Within r2SCAN+rVV10 with HSE06 band edges, a Ru(0001) coating on GeO2(101) (rutile structure) is found to have a Φ_Bn of 0.857 eV.

Fm-3m Ag(110) on F-43m Li2AgSb(110), fit 2 was studied in r2SCAN+rVV10 with HSE06 band edges (remark: this method failed a lab check: a barrier's change between two metals on one substrate), where its Φ_Bn equals 0.865 eV and its Φ_Bp equals -0.200 eV.

Within r2SCAN+rVV10 with HSE06 band edges, bcc Ta(110) deposited on orthorhombic SiSe2(010) (remark: this method failed a lab check: a barrier's change between two metals on one substrate) is found to have a Φ_Bn of 1.55 eV and a Φ_Bp of 1.11 eV.

Within r2SCAN+rVV10 with HSE06 band edges, an Ir(001) coating on ZrO2(101) (tetragonal zirconia structure) is found to have a Φ_Bn of 2.35 eV.

a Ni(111) coating on YF3(010) (β-YF3 type) was studied in r2SCAN+rVV10 with HSE06 band edges, where its Φ_Bn equals 3.92 eV.

P63/mmc Ti2AlN(0001) on P63/m Si3N4(10-10) was studied in r2SCAN+rVV10 with HSE06 band edges (remark: this method failed a lab check: a barrier's change between two metals on one substrate), where its Φ_Bn equals 3.10 eV and its Φ_Bp equals 2.69 eV.

orthorhombic CuTe(001) deposited on matlockite-type PbBrF(001) was studied in r2SCAN+rVV10 with HSE06 band edges (remark: this method failed a lab check: a barrier's change between two metals on one substrate), where its Φ_Bn equals 0.708 eV and its Φ_Bp equals 2.55 eV.

Within r2SCAN+rVV10 with HSE06 band edges, Fm-3m Au(100) on Fm-3m ScN(100) (remark: this method failed a lab check: a barrier's change between two metals on one substrate) is found to have a Φ_Bn of 0.295 eV and a Φ_Bp of 0.628 eV.

the Tm–BeTe(001) interface was studied in r2SCAN with HSE06 band edges (remark: this method failed a lab check: a barrier's change between two contacts on one III–V crystal; this method failed a lab check: a barrier's change between two nitrides or other such compounds on Si or Ge; 4f levels left out), where its Φ_Bn equals 0.857 eV and its Φ_Bp equals 1.55 eV.

Within r2SCAN+rVV10 with HSE06 band edges, 1L-SnSe on a ZrN(100) electrode (remark: the sheet didn't stay whole; this method failed a lab check: a barrier's change between two contacts, against spectra) is found to have a Φ_Bn of 0.234 eV and a Φ_Bp of 1.31 eV.

tetragonal Ta2Se(001) deposited on tetragonal LaOBr(001) was studied in r2SCAN+rVV10 with HSE06 band edges (remark: this method failed a lab check: a barrier's change between two metals on one substrate), where its Φ_Bn equals 1.11 eV and its Φ_Bp equals 3.91 eV.

Within r2SCAN+rVV10 with HSE06 band edges, hexagonal Ti(10-10) deposited on tetragonal BaHfN2(001) (remark: this method failed a lab check: a barrier's change between two metals on one substrate) is found to have a Φ_Bn of 0.0847 eV and a Φ_Bp of 2.06 eV.

rutile RuO2(101) deposited on rhombohedral LiRhO2(0001) was studied in r2SCAN+rVV10 with HSE06 band edges (remark: this method failed a lab check: a barrier's change between two metals on one substrate), where its Φ_Bn equals 2.26 eV and its Φ_Bp equals 1.12 eV.

Fm-3m Pt(111) on C2/m HgCdO2(100), fit 2 was studied in r2SCAN+rVV10 with HSE06 band edges (remark: this method failed a lab check: a barrier's change between two metals on one substrate), where its Φ_Bn equals 0.314 eV and its Φ_Bp equals 1.54 eV.

Within r2SCAN+rVV10 with HSE06 band edges, P63/mmc AuSn(10-11) on R-3m KNdTe2(10-14) (remark: this method failed a lab check: a barrier's change between two metals on one substrate; 4f levels left out) is found to have a Φ_Bn of 0.591 eV and a Φ_Bp of 0.998 eV.

Within r2SCAN+rVV10 with HSE06 band edges, monoclinic CuAl(001) deposited on rhombohedral RbLaO2(0001) (remark: this method failed a lab check: a barrier's change between two metals on one substrate) is found to have a Φ_Bn of 4.05 eV and a Φ_Bp of 0.700 eV.

Within r2SCAN+rVV10 with HSE06 band edges, P63/mmc Ti(0001) on F-43m BAs(111)B (remark: this method failed a lab check: a barrier's change between two metals on one substrate) is found to have a Φ_Bn of 1.01 eV and a Φ_Bp of 0.743 eV.

a Ta(110) coating on Ta2O5(100) (B-type pentoxide type) was studied in r2SCAN+rVV10 with HSE06 band edges, where its Φ_Bn equals 1.09 eV. As measured, Ta on Ta2O5 has a Schottky barrier for electrons of 1.5 eV (passive film grown on the metal, in electrolyte, internal photoemission).

Td-WTe2(001) deposited on cubic BeSe(110) was studied in r2SCAN+rVV10 with HSE06 band edges (remark: this method failed a lab check: a barrier's change between two metals on one substrate), where its Φ_Bn equals 1.64 eV and its Φ_Bp equals 1.70 eV.

fcc Al(111) deposited on rhombohedral MgPSe3(0001), lattice match 2 was studied in r2SCAN+rVV10 with HSE06 band edges (remark: this method failed a lab check: a barrier's change between two metals on one substrate), where its Φ_Bn equals 1.68 eV and its Φ_Bp equals 1.32 eV.

BaGe on Si(001) was studied in r2SCAN with HSE06 band edges, where its Φ_Bn equals 0.134 eV and its Φ_Bp equals 0.985 eV.

Within r2SCAN+rVV10 with HSE06 band edges, I41/amd Mo2N(101) on R-3m B6As(10-11) (remark: this method failed a lab check: a barrier's change between two metals on one substrate) is found to have a Φ_Bn of 1.44 eV and a Φ_Bp of 1.95 eV.

Within r2SCAN+rVV10 with HSE06 band edges, a Tl(0001) coating on Al2O3(100) (β-gallia structure) is found to have a Φ_Bn of 2.02 eV.

Within r2SCAN+rVV10 with HSE06 band edges, fcc Pt(111) deposited on trigonal ZrSe2(0001) (remark: this method failed a lab check: a barrier's change between two metals on one substrate) is found to have a Φ_Bn of 0.204 eV and a Φ_Bp of 0.642 eV.